Ru-99 Mossbauer data on YRuAsO in P4/nmm, no. 129 was studied in r²SCAN, where its Ru IS vs. Ru metal equals -0.47 mm/s, its Ru quadrupole interaction eQV_zz equals 0.37 mm/s, its V_zz at the Ru nucleus equals 4.80 ×10²¹ V/m² and its EFG asymmetry parameter η at the Ru site equals 0.00.
CaMn2O4 in Fddd was studied in r²SCAN+U, where its electron density-of-states effective mass equals 2.1 m_e, its N_c at 300 K equals 7.8e+19 cm^-3, its gap to the next-higher conduction band in the same spin channel equals 0.13 eV, its m_h equals 2.5 m_e, its m_dh* equals 2.8 m_e and its effective density of states at the valence band edge at 300 K equals 1.2e+20 cm^-3.
Within r²SCAN, Sr₂MgSi₂O₇ in P2₁/c, no. 14 is found to have an electron density-of-states effective mass of 0.45 m_e, a N_c at 300 K of 7.6e+18 cm^-3, a CB1–CB2 separation of 1.67 eV, a m_h of 5.9 m_e, a m_dh* of 4.6 m_e and an effective density of states at the valence band edge at 300 K of 2.5e+20 cm^-3.
InSn₂ in I4/mmm, no. 139 was studied in r²SCAN, where its N_5s(E_F) of In in states/(eV·In atom) equals 0.12, its N_5p(E_F) of In in states/(eV·In atom) equals 0.26, its N_5s(E_F) of Sn in states/(eV·Sn atom) equals 0.084 and its N_5p(E_F) of Sn in states/(eV·Sn atom) equals 0.40.
Within r²SCAN, CaLaPt8Ga2 in P6/mmm is found to have an E_f of -0.89 eV/atom.
K₃Co₂PaO₆ in C2/m, no. 12 was studied in r²SCAN+U shifted to the HSE06 gap, where its n(0) equals 1.90, its high-frequency relative permittivity equals 3.61, its index of refraction at 589 nm equals 1.94, its birefringence in the long-wavelength limit equals 0.085, its birefringence Δn at 589 nm equals 0.096 and its Abbe number equals 35.
LaNb2Ni9 in R-3m was studied in r²SCAN, where its ρλ figure of merit along the worst transport axis equals 21.1 ×10⁻¹⁶ Ω m².
Within r²SCAN, YAgGe in P6̄2m, no. 189 is found to have a reflectance (λ = 450 nm) of 49 %, a reflectance (λ = 550 nm) of 47 %, a reflectance (λ = 633 nm) of 47 % and a reflectance (λ = 650 nm) of 48 %.
Rb2CeAcSe4 in P2/m was studied in r²SCAN+rVV10, where its magnetic moment equals 0.00 μ_B/atom.
CuCoSiS₄ in Imma, no. 74 was studied in r²SCAN shifted to the HSE06 gap, where its calculated absorption threshold measured from the band-gap energy equals 0.25 eV, its direct absorption onset at α = 10 μm⁻¹ equals 1.97 eV, its coefficient of direct absorption for 589 nm light equals 19 per μm and its photovoltaic efficiency limit of a 0.5 μm film from direct optical transitions equals 24.9 %.
Sc₂Ti₂SbAs in I4mm, no. 107 was studied in r²SCAN, where its largest on-site spin moment (sphere-integrated) equals 0.71 Bohr magnetons.
MnFeIr₄Ga₂ in P4/mmm, no. 123 was studied in r²SCAN, where its color coordinate L* equals 77, its a* (CIELAB colour) equals -1, its b* coordinate in CIELAB colour space equals 1 and its C*_ab equals 1.
Within r²SCAN+rVV10, CsGaTe₂ in C2/c, no. 15 is found to have an E_f of -0.90 eV/atom.
CuPS₄ in C2/c, no. 15 was studied in r²SCAN with spin–orbit coupling, where its valence-band spin splitting equals 0.00 meV, its valence-band spin-splitting coefficient α equals 0.00 eV Å, its spin splitting of the conduction band equals 0.00 meV and its spin-splitting parameter α of the conduction band equals 0.00 eV Å.
YInMo₂O₈ in P3̄m1, no. 164 was studied in HSE, where its calculated E_gap equals 4.01 eV.
HfTiN in P3m1 was studied in r²SCAN, where its magnetic moment equals 0.08 μ_B/atom.